First-principles data

non-crystalline InGaZnO$_{4}$, reaction Zn-O + H2O → Zn-OH + H-O of one molecule with one Zn-O bond, one representative bond of length 1.89 Å between the attacked Zn (bound to 4 O) and the departing O (bound to 2 Ga and 1 Zn, at 114° and 128° to the bond) by transition-state theory on r²SCAN+rVV10 (remark: not checked against measurements; a learned potential made the glass; other bonds change too; the search is unsure in glasses with a metal; includes the molecule's move from another atom, where it may react more easily; the attacked bond doesn't fully break; no tunnelling or back reaction) → log10 of the rate constant in s⁻¹ (once the molecule is beside the bond, 400 °C) 4.1, log10 of the rate constant in s⁻¹ (once the molecule is beside the bond, 900 °C) 8.2
dissociation of adsorbed Si$_{2}$ into 2 adsorbed Si atoms on Mo(321) by harmonic transition-state theory on rev-vdW-DF2 (remark: this method missed its lab check on barriers; an adsorbate's atoms are at most weakly bonded to each other) → log10 of the forward rate constant in s⁻¹ (200 °C) 9.0, log10 of the forward rate constant in s⁻¹ (300 °C) 9.6, log10 of the forward rate constant in s⁻¹ (400 °C) 10.1
amorphous 1:3:2 indium-gallium-zinc oxide, O atom (neighbours Ga at 1.86 Å (which has 4 O), Ga at 1.88 Å (4 O), Zn at 1.95 Å (4 O); 2.39 Å from the defect) at an O vacancy (charge 0; the missing O was bonded to 2 In, 1 Ga and 1 Zn; nearest metals In at 1.8 Å, In at 1.9 Å, Ga at 2.2 Å, Zn at 2.5 Å and Ga at 3.6 Å) by r2SCAN (remark: such values missed their lab check; a learned potential made the glass) → quadrupole coupling C_Q of ¹⁷O 5.50 MHz, field-gradient asymmetry η 0.29
H_i point defect near the interface of a-HfO$_{2}$ on a-Al$_{2}$O$_{3}$, 2.3 Å deep in the amorphous HfO$_{2}$ measured from interface #2, number of bonds: 1 to O for charge +1 e, 2 to Hf for charge -1 e by HISS (remark: one site in one model; a metastable level in HSE06; the H stays a proton, with its electrons on the stack's own atoms; its depth differs with its charge; the same calculation in HSE06 missed its lab check) → transition level above valence band of amorphous HfO2 (0/-1) 3.07 eV
CH$_{2}$C(C)CH* → CH$_{2}$CC* + CH* on Ru(0001) by RPBE//rev-vdW-DF2 (remark: not checked against measurements) → reaction energy (each species adsorbed separately) -0.49 eV
W(C$_{2}$H$_{5}$)F$_{4}$* → WF$_{4}$* + C$_{2}$H$_{5}$* on W(110) by rev-vdW-DF2 (remark: this method missed its lab check) → activation barrier from the adsorbed reactant 0.25 eV
gas-phase reaction Bi(OSiMe3)3 → Bi(OSiMe3)2 + OSiMe3 by PBE0-D3(BJ) (remark: not checked against measurements) → bond dissociation enthalpy at 298 K 341.6 kJ/mol, reaction entropy at 298 K and 1 bar 206 J/(mol K)
interstitial H in a stack of monoclinic HfO2(010) between W(110) electrodes with 5.6 more O per nm², 3.3 Å inside the electrode from interface 1, 9.4×10¹³ per cm² by LAK (remark: one site in one model; only its sign was checked against measurements) → shift of the electron barrier (positive if the effective work function rises) 0.00 eV
VSi$_{2}$ (vanadium disilicide) (space group P6$_{2}$22, #180), randomly distributed Si vacancies, Si-site fraction 9%, overall site fraction 5.8/100, no phonons, direction-averaged by r²SCAN + Kubo-Greenwood on PBEsol geometries (remark: not checked against measurements; the host has few or slow carriers, so it may be off severalfold) → residual resistivity 169 μΩ cm, residual resistivity per defect concentration 29 μΩ cm per % of sites
F-decorated O vacancy near the interface of amorphous HfO$_{2}$ on amorphous In$_{3}$GaZn$_{2}$O$_{8}$, d$_{int}$ = 0.1 Å (in a-HfO$_{2}$, from interface #1) by r2SCAN (remark: one site in one model; a lower structure may be missing; not checked against measurements) → binding energy (positive if bound) relative to a free F atom (Fermi level at the VBM of amorphous In3GaZn2O8) 3.40 eV, binding energy (positive if bound) relative to a free F atom (Fermi level at mid-gap of amorphous In3GaZn2O8) 3.99 eV, binding energy (positive if bound) relative to a free F atom (Fermi level at the CBM of amorphous In3GaZn2O8) 4.58 eV
polar orthorhombic (Pca21) Hf0.5Zr0.5O2 with Gd on 6.25% of the cation sites and compensating vacancies on 1.56% of the O sites, (111) film at +1% biaxial strain, one quasi-random Hf15Zr15Gd2O63 cell, lowest unconstrained path found for polarization reversal in 32 formula units by LDA (remark: not checked against measurements) → switching barrier 26.9 meV per formula unit
dissociative (e,2e) reaction of gas-phase FeCl(CO)$_{4}$ leading to neutral Fe(CO)$_{4}$ and the Cl⁺ ion by B2GP-PLYP-D3(BJ)//ωB97X-D3(BJ) (remark: not checked against measurements; a ground state's spin is unsure; spin-contaminated) → thermochemical threshold energy at 0 K 16.03 eV